First-principles data

low-cristobalite SiO$_2$(101) (single-silanol coverage: 4.9 nm⁻²), band of the scissor of CH2 bonded to C and Ru (mixed with the C-C stretch of CH2 bonded to C and Ru; antisymmetric deformation of CH3 bonded to C; 2 modes per cell) at the reacting site after the step O-H* + Ru(EtCp)(dmpd) → O-Ru(dmpd)* + EtCpH (dmpd = 2,4-dimethylpentadienyl), 1.6 nm² cell by r2SCAN+rVV10 (remark: such values missed their lab check in r2SCAN+rVV10; the product may have lower forms) → ω$_{harm}$ (lowest mode of the band) 1490 1/cm, position of the band's highest-lying mode in the harmonic approximation 1515 1/cm
β-phase Si$_3$N$_4$ (0001) surface with areal densities of 6.0 NH$_2$/nm² and 6.0 NH/nm², band of the O-C stretch of CH3 bonded to O (2 modes per cell) at the reacting site after the step N-H* + SiPh(OMe)3 → N-SiPh(OMe)2* + MeOH, 1.5 nm² cell by r2SCAN+rVV10 (remark: such values missed their lab check in r2SCAN+rVV10; the product may have lower forms) → ω$_{harm}$ (lowest mode of the band) 1086 1/cm, position of the band's highest-lying mode in the harmonic approximation 1093 1/cm